Calculated properties

We ran PBE+D3(BJ) on ZrSnSe$_{4}$ [P2/m] and found that its ρ is 5.780 g cm⁻³, its average nearest-neighbor distance is 2.698 Å, its a-axis lattice constant is 5.972 Å, its lattice parameter b is 3.773 Å, its lattice parameter c is 6.708 Å and its β (conventional cell) is 92.19 degrees.
We ran r2SCAN+SOC on Au$_{2}$CuPdIn$_{3}$Sn [Pm] ((2,2) superlattice) and found that its DOS within ~0.4 eV of E$_{F}$ is 0.339 states/eV per atom.
When MgFeS$_{2}$O$_{8}$ [C2/m] ((1,1) superlattice) is calculated with MACE-MPA-0 (machine-learned potential), the G$_{H}$ is 37.28 GPa, the VRH Young's modulus is 93.57 GPa, the highest Γ-point phonon frequency of the simulation cell is 1162 1/cm, the Voigt-Reuss-Hill Poisson ratio ν$_{VRH}$ is 0.255, the longitudinal sound velocity v$_{l}$ (polycrystalline) is 6.024 km/s and the polycrystalline transverse sound velocity is 3.455 km/s.
We ran r2SCAN on Al$_{3}$Au [I4/mmm] and found that its ρ is 7.151 g cm⁻³, its average nearest-neighbor distance is 2.833 Å, its a-axis lattice constant is 4.006 Å, its lattice parameter c is 8.043 Å and its average distance between Au and its 12 nearest neighbours is 2.836 Å.
Measurements on Pd (Fm-3m) find a = 3.88 Å and a density of 12.023 g/cm³ (face-centered cubic, 293 K). When face-centered cubic palladium is calculated with PBE, the a-axis lattice constant is 3.941 Å, the ρ is 11.54 g cm⁻³, the average nearest-neighbor distance is 2.787 Å and the average distance between Pd and its 12 nearest neighbours is 2.787 Å.
When ZrNbHfCN$_{2}$ [Pmmn] ((2,2) superlattice) is calculated with PET-OMat-S (machine-learned potential), the cell volume per atom is 12 Å³/atom.
We ran HSE06@PBE on MgZnSi2O6 [P2/m] (2 + 2 superlattice) and found that its theoretical energy gap is 4.9 eV.
When FeMnB$_{2}$ [Pmc2$_{1}$] is calculated with SevenNet-0 (machine-learned potential), the G$_{H}$ is 88.40 GPa, the VRH Young's modulus is 236.3 GPa and the highest Γ-point phonon frequency of the simulation cell is 724.2 1/cm.
When a sheet of InGaSe2 (two layers, turned 180°, Se over a hollow) is calculated with PBE+D3(BJ) (remark: doubtful), the CBM depth below vacuum is 4.4 eV.
We ran HSE06@PBE on a freestanding sheet of indium monosulfide (bilayer, parallel stacking, S over In) and found that its valence band maximum below the vacuum level is 6.5 eV.
Measurements on La2O3 (P-3m1) find an electronic permittivity of 4 (from refractive index squared) and a refractive index of 2.03 (at 589 nm). When A-type lanthana is calculated with PBEsol, the direction-averaged optical dielectric constant is 4.873, the zero-frequency electronic refractive index (directional average) is 2.207 and the Δn (n$_{e}$ − n$_{o}$) is -0.016.
When CrMoN$_{2}$ [P3m1] ((2,2) superlattice) is calculated with vdW-DF (remark: doubtful: it includes the strain energy of another functional's geometry), the formation energy is -0.5 eV per atom.
We ran PBE+D3(BJ) on a freestanding sheet of tungsten disulfide (parallel bilayer, S-on-S stacking) and found that its CBM depth below vacuum is 3.9 eV.
We ran LDA on a freestanding sheet of gallium(II) sulfide (parallel bilayer, S-on-S stacking) and found that its valence band maximum below the vacuum level is 6.2 eV.
In experiments on GaP0.5As0.5 (alloy, F-43m), the band gap is 2.05 eV. When CuAu-ordered Ga$_{2}$PAs is calculated with r2SCAN+rVV10, the theoretical energy gap is 1.5 eV.
When a freestanding sheet of SnSSe is calculated with PBE+D3(BJ) (remark: doubtful), the CBM depth below vacuum is 5.0 eV.
When Cd₂SeSO₈ [Amm2] (1 + 1 superlattice) is calculated with PBE, the m$_{e}$* is 0.41 mₑ.
When a freestanding sheet of VAsBr is calculated with LDA, the DOS within ~0.2 eV of E$_{F}$ is 0.963 states/eV per atom, the spin polarization near the Fermi level is -16.29 % and the largest local magnetic moment (spin contribution) is 0.459 Bohr magnetons.
When cubic LAO [Pm$\bar{3}$m] is calculated with LDA, the m$_{e}$* is 0.54 mₑ.
When a sheet of PbHgTe2 (two layers, turned 180°, Te over Te) is calculated with LDA, the theoretical energy gap is 0.4 eV.
We ran EAM (force field) on FeCoPdNi [R3m] and found that its bulk modulus K is 154 GPa.
When CuNi [P4/mmm] ((3,3) superlattice) is calculated with PBE, the cell volume per atom is 11 Å³/atom.
We ran PBE+D3(BJ) on a freestanding sheet of MoSeTe (bilayer, parallel stacking, Se over Te) (remark: doubtful) and found that its CBM depth below vacuum is 3.4 eV.
When a freestanding sheet of germanium carbide (parallel bilayer, C-on-C stacking) is calculated with PBE, the CBM depth below vacuum is 3.2 eV.
We ran PBE on a freestanding sheet of Bi$_{2}$Se$_{2}$Te (bilayer, parallel stacking, Se over Te) and found that its theoretical minimum direct band gap is 0.805 eV.
When 2H-barium manganite [P6$_{3}$/mmc] is calculated with PBE (remark: not the ground state), the formation energy is -2.3 eV per atom.
When K$_{2}$ClI [R$\bar{3}$m] is calculated with PBEsol+D3(BJ), the m$_{e}$* is 0.37 mₑ.
We ran HSE06@PBE on a freestanding sheet of Ga$_{2}$SeS (bilayer, parallel stacking, S over Se) (remark: doubtful) and found that its CBM depth below vacuum is 3.3 eV.
We ran MACE-MPA-0 (machine-learned potential) on Sr₂SeSO₆ [Pm] (1 + 1 superlattice) and found that its Debye characteristic temperature from elastic data is 306.1 K.
We ran rev-vdW-DF2 on a freestanding sheet of B$_{2}$CTe and found that its formation energy is 0.8 eV per atom.
We ran SevenNet-l3i5 (machine-learned potential) on MgZnPI [Pc] ((2,2) superlattice) and found that its bulk modulus K is 28 GPa.
We ran PBE0@PBE on a freestanding sheet of HfSSe (parallel bilayer, S-on-S stacking) (remark: doubtful) and found that its valence band maximum below the vacuum level is 6.5 eV.